Compound  Symmetry  Method  Result
PbBeSiO₄  No. 8  DFT-r2SCAN  zz component of the Pb electric-field-gradient tensor in its principal axis system -17.4 ×10²¹ V/m²; asymmetry parameter η of the Pb EFG tensor 0.10; zz component of the Be electric-field-gradient tensor in its principal axis system -0.111 ×10²¹ V/m²; asymmetry parameter η of the Be EFG tensor 0.54; Be quadrupolar coupling magnitude 0.142 MHz; position of the highest-frequency peak in the beryllium NQR spectrum 0.074 MHz
Mg₂(BO₃)F  No. 167  DFT-r2SCAN  zz component of the Mg electric-field-gradient tensor in its principal axis system -0.22 ×10²¹ V/m²; asymmetry parameter η of the Mg EFG tensor 0.00; Mg quadrupolar coupling magnitude 1.04 MHz; position of the highest-frequency peak in the magnesium NQR spectrum 0.312 MHz; zz component of the B electric-field-gradient tensor in its principal axis system 2.69 ×10²¹ V/m²; asymmetry parameter η of the B EFG tensor 0.00
SrCaCuTe3  Cmcm  r²SCAN+rVV10  zz component of the Sr electric-field-gradient tensor in its principal axis system -2.56 ×10²¹ V/m²; asymmetry parameter η of the Sr EFG tensor 0.36; Sr quadrupolar coupling magnitude 18.9 MHz; position of the highest-frequency peak in the strontium NQR spectrum 3.11 MHz; zz component of the Ca electric-field-gradient tensor in its principal axis system -0.28 ×10²¹ V/m²; asymmetry parameter η of the Ca EFG tensor 0.21
C₇H₆AgI₂NS  No. 14  r²SCAN+rVV10  zz component of the Ag electric-field-gradient tensor in its principal axis system -4.22 ×10²¹ V/m²; asymmetry parameter η of the Ag EFG tensor 0.87; zz component of the N electric-field-gradient tensor in its principal axis system -3.12 ×10²¹ V/m²; asymmetry parameter η of the N EFG tensor 0.70; N quadrupolar coupling magnitude 1.54 MHz; position of the highest-frequency peak in the nitrogen NQR spectrum 1.42 MHz